β-ZrF4 (100) surface, ligand transfer F* + Zn(CH3)2 → CH3* + ZnF(CH3), which hands CH3 to a top Zr atom (originally bonded to 6 F), periodic surface cell, 1.54 nm² in area; rev-vdW-DF2//r2SCAN+rVV10 (remark: r2SCAN+rVV10 missed its lab check on barriers; the saddle covers only part of the step; the saddle may be that of another motion); E_a from the adsorbed state: 0.11 eV; transition-state energy vs. reactants at infinite separation: -0.24 eV; activation energy of the reverse reaction, measured from the adsorbed products: 0.06 eV; overall barrier height with desorption, max(E_j − E_i) for state j after state i: 1.61 eV
monoclinic ZrO2 (P21/c), La on Zr's site next to Nb on Zr's site, charge -1, spin 1/2, about C1 symmetry, nucleus: Zr with 7 O at 2.06 to 2.27 Å, 3.4 Å from the atom with the most spin; r2SCAN on HSE06 geometries (remark: hardly checked against measurements for such a metal; the isotropic part is numerically unsure by about 3 MHz; the isotropic part lacks core polarization; in a test radical the isotropic part was over 25% off the all-electron value); isotropic hyperfine parameter a for zirconium-91: -9.43 MHz
second transition state in the aqueous oxidation of the Si-Si bond of SiH(OH)-Si on an edge of a ten-atom cage cut from silicon and capped with H, as on a (100) face (a cluster model of silicon) by H2SO5, 3 further explicit waters, etchant at 1 mol/L, its parts already together, multistep oxidation; at this point: Si-O forms, Si-Si breaks, O-O breaks and H transfer; B3LYP-D4/C-PCM; r(Si–Si_leaving): 2.420 Å; modulus of the imaginary frequency ω_i: 281 cm-1
zircon-type HfSiO4, B_{Si}-Ti_{Hf} pair, charge 0, spin 1/2, about Cs symmetry, nucleus: Ti with 8 O at 1.98 to 2.28 Å, part of the defect, 2.03 Å from the atom with the most spin; HSE06 (remark: transition-metal guests' couplings missed their lab check; a lower, rearranged state exists; much of the isotropic part may be the PAW potential's error; the orbital term is left out, and may be large); ⁴⁷Ti isotropic hyperfine coupling constant: 3.41 MHz
a free-standing (0001) film of 10 cation layers cut from wurtzite (P63mc) GaN, 2×2 cell, with 3 × (OH⁻ added on the positive face and H⁺ added on the negative face) per 35 Å² cell; r2SCAN+rVV10 (remark: not checked against measurements); average M–O_3c bond length on the positive polar face: 1.99 Å; average Bader charge of 3-fold coordinated O on the positive polar surface: -1.30 e; average M–O_4c bond length on the positive polar face: 2.06 Å; average Bader charge of 4-fold coordinated O on the positive polar surface: -1.32 e
bixbyite In2O3, Hf_{In}-V_{O} pair, indium site having 6 oxygen neighbours, mean distance 2.19 Å, excess of spin-up over spin-down worth 1 μB at charge +2 and 0 μB at charge +1; r2SCAN (remark: the pair isn't bound at some charges; from an extrapolated curve; such barriers missed their lab check, and real ones can be far lower); classical electron-capture energy barrier from the crossing of the configuration-coordinate curves, initial charge +2: 0.08 eV; Marcus barrier for conduction-band electron capture by the +2 charge state: 0.10 eV
aqueous W-O scission with H2PO4⁻ as the etching species (WO2(OH)-OWO2OH cluster for WO3), microsolvated by 3 extra waters, 1 mol/L etchant, metal binds the entering ligand first; ωB97M-V/SMD//B3LYP-D4 (remark: this method missed its lab check; includes the metal's uptake of water; the metal may hold too few waters; forms with a further bridge, which can be much lower, were left out); ΔG(separated reactants → product complex) at 25 °C: -53.1 kJ/mol
polar Pca2₁ phase of Hf0.5Zr0.5O2 with 12.5 cat.% La and 6.25 cat.% Mo, mechanically free, single Hf13Zr13La4Mo2O64 SQS, monodomain, long axis as 1, polarization as 3, sign of P taken from the fluorite reference; r2SCAN (remark: not checked against measurements); elastic stiffness constant C11: 212 GPa; elastic stiffness constant C22: 324 GPa; elastic stiffness constant C33: 323 GPa; elastic stiffness constant C23: 120 GPa; elastic stiffness constant C13: 67 GPa; elastic stiffness constant C12: 96 GPa
wurtzite CdSe (P6₃mc) in which 1.39% of the Se sites hold Cl, a dopant density of 2.4×10²⁰ cm⁻³, periodically repeated neutral impurity, at the pure host's r2SCAN+rVV10 lattice constants, SOC not included; LAK on r2SCAN geometries (remark: the same calculation in HSE06 missed its lab check); calculated ΔE_g on doping (host-like band edges): -0.018 eV
otherwise clean InP(111)A-2×2, reaction C(CH3)3* → H* + CH2C(CH3)2(g) (β-hydride elimination; the group's β H atom goes to the In atom that bore the alkyl) at two bonded surface atoms (In-C(CH3)3 and bare P), 1.80 nm² cell; r2SCAN+rVV10 (remark: the saddle covers only part of the step); Bader atomic charge Q(In) of the reacting atom in the transition-state structure: 0.88 e; Bader atomic charge Q(H) of the reacting atom in the transition-state structure: -0.21 e
polar Pca2₁ phase of HfO2 with 6.25 cat.% Si and 6.25 cat.% Ti, no applied stress, one SQS realization with cell contents Hf28Si2Ti2O64; HSE06 (remark: the polar phase is strongly distorted; the cell is held, and may deform if free); average clamped static dielectric constant: 32.1; static dielectric constant for E ∥ a (long axis), clamped cell: 18.6; ε_22^S (static): 30.1; clamped static relative permittivity along the polar axis c: 47.6
Ge monovacancy near the interface between GeO2 and Ge(001), 0.1 Å from interface 2 in a-GeO2, coordinated by 1 Ge and 3 O; TASK (remark: one site in one model; shallow levels aren't counted; includes a wider rearrangement of the stack); charge state of lowest formation energy over the whole Ge band gap: 0.00 e
AlN (aluminum nitride), Li_{Al}-Li_{Al} pair, charge -1, spin 1/2, about C1 symmetry, nucleus: Li with 4 N at 1.88 to 2.03 Å, part of the defect, 1.95 Å from the atom with the most spin; HSE06 (remark: the ground state is unsure); A(⁷Li) principal value (smallest in magnitude): -0.73 MHz; A(⁷Li) principal value (middle in magnitude): -4.68 MHz; ⁷Li A-tensor eigenvalue with the largest absolute value: -10.1 MHz
GaAl3P4 (P-43m), Mn on Al's site, an ordered alloy, with the pure elements as reservoirs; r2SCAN with HSE06 band edges (remark: not checked against measurements); formation energy (E_F = E_g/2): 1.21 eV; stable charge state q at midgap E_F: -1 e
RuH(PF3) on the Al/Ru-terminated (110) surface of RuAl; r2SCAN+rVV10//rev-vdW-DF2 (remark: the same calculation in rev-vdW-DF2 missed its lab check; a ligand is bound by another atom than usual; the slab's lower magnetic state isn't used); reaction energy to form it from solid ruthenium and gaseous HF, PH3 and H2: -2.76 eV
tetragonal GeO2, Cr_{Ge}, charge +1, spin 1/2, about D2h symmetry, nucleus: Cr with 6 O at 1.84 to 1.88 Å, part of the defect and with the most spin; HSE06 (remark: not checked against measurements); nuclear quadrupole coupling e²qQ/h of ⁵³Cr: -39.7 MHz; quadrupolar asymmetry parameter η_Q: 0.26